First-principles data

When Br incorporated on the O sublattice (Br_O) in beta-Ga₂O₃ [C2/m, monoclinic] (charge +1, on the O site with 3 Ga at 1.84 to 1.94 Å, atom: Ga with 3 O at 1.80 to 1.82 Å and 1 Br at 2.40 Å, 2.4 Å from the defect) is calculated with HSE06 ΔSCF on r2SCAN geometries (remark: such values missed their lab check, which had only other elements), the Ga 2p core-level shift relative to the same site in the perfect crystal is 0.97 eV and the Ga 2p core-level binding energy shift relative to the average over Ga sites in the perfect crystal is 1.02 eV.
When an ordered monolayer of the thiol C11H24S (R-SH → RS* + ½ H2, R = undecyl) on clean (110) facet of NiAl (coverage 3.46 molecules nm⁻², 2 per surface cell) is calculated with optB88-vdW on rev-vdW-DF2 geometries (remark: this kind of calculation missed its lab check; such changes were mostly too negative; noisy by about 0.05 eV), the overlayer-induced change in work function ΔW is -1.03 eV.
When a C–C defect pair (Cᵢ–C_Si) in 4H-CSi (4H polytype, charge -1, spin 1/2, on the quasi-cubic site of Si, about Cs symmetry, nucleus: C with 3 C at 1.43 to 1.54 Å, part of the defect and with the most spin) is calculated with r2SCAN on HSE06 geometries, the spin density integrated over the atom's Voronoi cell is 0.580 electrons.
We ran HSE06 on N on O's site next to Zr on Al's site in alpha-Al2O3 [R-3c] (charge +1, spin 1/2, about C1 symmetry, nucleus: O with 4 Al at 1.86 to 1.98 Å, 2.66 Å from the atom with the most spin) and found that its a_iso(¹⁷O) is -3.94 MHz, its anisotropic ¹⁷O hyperfine coupling constant b (A∥ = a + 2b) is -3.76 MHz, its ¹⁷O NQCC is 2.47 MHz, its asymmetry parameter of the electric-field-gradient (EFG) tensor is 0.46, its spin density integrated over the atom's Voronoi cell is 0.019 electrons and its spin-up minus spin-down s occupation in the atom's PAW sphere is 0.001 electrons.
We ran HISS on a H–W defect pair (Hᵢ–W_Hf) in ordered Hf₀.₅Zr₀.₅O₂ [Pc, monoclinic] (overall spin moment 2 μB when the defect charge is -1, 1 μB when it is -2, metastable arrangement when it is -2) and found that its ΔQ (-1/-2) is 4.94 amu^½ Å and its maximum atomic displacement between charge states -1 and -2 is 0.25 Å.
We ran rev-vdW-DF2 on r2SCAN+rVV10 geometries on the reaction Te-O + HF → Te-F + H-O of one molecule with one Te-O bond in amorphous TeO2 (at one 1.91 Å bond picked as typical, with the attacked Te bonded to 3 O, and the leaving O to 2 Te at an angle of 131° to the bond) (remark: the same calculation in r2SCAN+rVV10 missed its lab check on reaction energies; a learned potential made the glass; the molecule splits at another bond first; the attacked bond doesn't fully break) and found that its overall reaction energy from the free gas molecule and guest-free glass to the product (negative if downhill) is -0.29 eV.
We ran PBEsol on the band of the antisymmetric Hf-N stretch of N bonded to two C and Hf (mixed with the torsion of CH3 bonded to N; skeletal bend at N bonded to two C and Hf; 2 modes per cell) at the reacting site after the step C-H* + Hf(NMe2)4 → C-Hf(NMe2)3* + HNMe2 on diamond(111) with 1 ML of H (one on each surface C atom) (cell area 0.9 nm²) (remark: not checked against measurements; the product may have lower forms; less sure, as it couples to atoms that were held) and found that its out-of-plane IR intensity per cell is 0.0 km/mol.
We ran r2SCAN+rVV10 on the etch step *Ga + *NH2 + HF(g) + HF(g) → *Ga-F + HF(g) + NH3(g) (HF turning NH2 into NH3, with a second HF as the proton's relay) on NH₂/H-terminated GaN(101̄0) (one NH₂ per surface Ga, one H per surface N) (0.99 nm² surface cell) (remark: not checked against measurements; a higher saddle may lie on the way; the saddle covers only a later part of the step; the saddle covers only part of the step) and found that its ΔE‡ relative to the initial state of the path is 0.90 eV, its transition-state energy relative to the separated reactants is -1.34 eV, its transition-state energy relative to the adsorbed products is 0.57 eV and its overall energy barrier (largest increase from any state to a subsequent one, including desorption) is 1.31 eV.
When random substitution of iridium by tin in Ir [Fm3̄m, cubic] (defect-to-lattice-site ratio 2.9:100) is calculated with PBEsol, the Fermi-level DOS per atom is 0.88 states/(eV atom).
When an O atom (bonded to 2 In and 2 Zn at 1.95 to 2.25 Å) in a-In-Zn-O (cation ratio In:Zn = 1:2) (sample 3, generated by quenching, no defect introduced) is calculated with HSE06 on r2SCAN geometries (remark: such values missed their lab check; a learned potential made the glass), the electric quadrupole coupling constant C_Q of the O-17 nucleus is -1.79 MHz.
We ran HISS + transition-state theory with r2SCAN prefactors on an O vacancy in amorphous In-Ga-Zn oxide (In:Ga:Zn = 4:1:1) (174-atom sample no. 4) (remark: a learned potential made the glass; not checked against measurements; corrected for the glass's own relaxation) and found that its log10 of the Arrhenius prefactor of the diffusivity in cm²/s for charge +2 between 100 and 400 °C is -0.2.
When a Ga atom (with a share of the trapped electrons; neighbours O at 1.88, 1.89, 2.17 and 2.28 Å; nearest metal Zn at 2.30 Å; 2.79 Å from the defect) at an O vacancy holding one H (charge -1; as H on metal; the missing O was bonded to 3 Ga; nearest metals Ga at 1.5 Å, Ga at 2.0 Å, Zn at 2.7 Å, Ga at 2.8 Å and Zn at 3.4 Å) in a-Ga-Zn-O (cation ratio Ga:Zn = 2:1) is calculated with r2SCAN (remark: such values missed their lab check; a learned potential made the glass; metals trap two of the electrons; the sign means little, as η is near 1), the C_Q (e²qQ/h) of ⁷¹Ga is 34.8 MHz and the EFG tensor asymmetry is 0.93.
We ran r2SCAN+rVV10 on a C atom (in a molecule with no bond to the surface; bonded to N and 2 C; C-N 1.37 Å, C-C 1.40 to 1.41 Å) of intact adsorbed benzotriazole on β-Si3N4(0001) with 6.0 NH2 and 6.0 NH per nm² (coverage 0.67 per nm²) and found that its height above the topmost non-hydrogen atom of the adsorbate-free surface is 3.3 Å.
When solid Co(C9H18N)4 (C9H18N has SMILES CC(C)(C)C(=[N-])C(C)(C)C) (P1̄ phase, molecular solid, 2 formula units in each primitive cell) is calculated with rev-vdW-DF2 (remark: this method missed its lab check on differences between like compounds; the functionals differ unusually, so an electronic state is unsure; this functional's sublimation energies depend on the pseudopotentials), the static energy of sublimation ΔE_sub, phonons and molecular vibrations excluded is 165.2 kJ/mol, the ΔH_sub(298 K) estimated as ΔE_static − 2RT is 160.3 kJ/mol, the static sublimation energy without molecular relaxation is 176.9 kJ/mol and the energy change upon gas-phase geometry optimization of a molecule extracted from the crystal is -11.7 kJ/mol.
When AcOH adsorbed on the bare ZrN(100) surface (coverage 0.73 × 10¹⁴ cm⁻², molecular state) is calculated with rev-vdW-DF2 (remark: at best metastable, as a reacted form is lower in r2SCAN+rVV10), the shortest O_ads–Zr_surf bond distance is 2.08 Å.
We ran r2SCAN on vacancy-assisted Ni migration in Pd₂Si [P6̄2m, hexagonal] (substitutional on the Pd site, paired with V_Pd) (remark: not checked against measurements) and found that its impurity–vacancy binding energy (positive if attractive) is 0.05 eV.
When Re on Ga's site in CuAu-I ordered InGaAs2 [P-4m2] (In and Ga in alternate (001) planes (the real alloy is mostly random), charge 0, atom: As with 1 Re at 2.40 Å, 1 Ga at 2.51 Å and 2 In at 2.65 Å, 2.4 Å from the defect) is calculated with PBEsol ΔSCF on r2SCAN geometries (remark: such values missed their lab check; one k-point can split like atoms by about 0.3 eV), the As 3d core-level binding energy shift from the defect-free crystal is -0.07 eV.
When a W–C defect pair (W_Hf–C_O) in monoclinic HfO₂ (charge state +1, total spin 1/2, O site with CN = 4 (avg. O–Hf 2.20 Å), point group ≈ C1) is calculated with PBEsol on HSE06 geometries (remark: this charge is never the stable one), the total carbon spin population is 0.60 electrons, the total hafnium spin population is 0.09 electrons, the total oxygen spin population is 0.31 electrons and the total tungsten spin population is 0.01 electrons.
When the band of the bend of SH bonded to three Zn (the higher in wavenumber of 2 such; one mode per cell) at the reacting site before the step S-H* + HfCl4 → S-HfCl3* + HCl on mixed adlayer of H₂S, SH and H on sphalerite-structure ZnS(110), formed by adsorbing one molecule per top-layer Zn and dissociating a third of the molecules (cell area 1.2 nm²) is calculated with rev-vdW-DF2 (remark: not checked against measurements), the out-of-plane IR intensity per cell is 0.0 km/mol.
When a vacancy–S defect pair (V_Ga–S_P) in GaP (charge -1, spin 1/2, about Cs symmetry, nucleus: Ga with 4 P at 2.34 to 2.38 Å, 2.34 Å from the atom with the most spin, mean of 2 alike) is calculated with HSE06 (remark: the isotropic part lacks core polarization), the gallium-69 hyperfine parameter along the principal axis of weakest coupling is -35.8 MHz, the middle principal value of A(⁶⁹Ga) by magnitude is -38.3 MHz and the largest-magnitude principal value of the ⁶⁹Ga hyperfine tensor is -40.2 MHz.
We ran r2SCAN+rVV10 on r2SCAN geometries on a single interstitial Ni atom in a-Zn₂SiO₄ (mean of per-cell minimum-energy sites) (remark: not checked against measurements; a learned potential made the glass; charge or spin leaves the guest in some cells; inside a band) and found that its acceptor level (0/-1) above Ev is 2.83 eV.
When a S interstitial defect (Sᵢ) in Ta [Im3̄m, cubic] (S₂ partial pressure of 1 bar, provided no compound precipitates) is calculated with RPBE on rescaled r2SCAN geometries (remark: not checked against measurements; beyond the dilute limit, so only a formal value), the log₁₀ solubility of S (S/host atomic ratio) at 100 °C is 1.3 and the log₁₀ solubility of S (S/host atomic ratio) at 400 °C is -1.4.
When an O atom (neighbours Ga at 1.83 Å (which has 5 O), Ga at 1.93 Å (6 O), Zn at 2.10 Å (4 O), Ga at 2.12 Å (5 O); 3.88 Å from the defect) at an O vacancy (charge +2; the missing O was bonded to 1 In, 1 Ga and 1 Zn; nearest metals Zn at 2.2 Å, In at 2.4 Å, Ga at 2.7 Å, Ga at 3.2 Å and Ga at 3.8 Å) in In-Ga-Zn oxide (amorphous, 1:4:1 metal atomic ratio) is calculated with LAK with a full core hole on r2SCAN geometries (remark: such values missed their lab check; a learned potential made the glass), the shift in the O K-edge absorption threshold with respect to the same atom without the defect is 0.21 eV and the O K-edge absorption centroid shift relative to the same atom without the defect is 0.16 eV.
We ran optB88-vdW//rev-vdW-DF2 on SiF₂I₂(ads) → SiF₂I(ads) + I(ads) on C54-TiSi₂(131) (Si/Ti termination, a < b < c) (remark: the same calculation in rev-vdW-DF2 missed its lab check; it probably has a faster way to split; no saddle, as the path falls straight to the products; a reactant or product has no intact minimum) and found that its E_max of the proposed path vs. gas-phase reactant is -2.35 eV.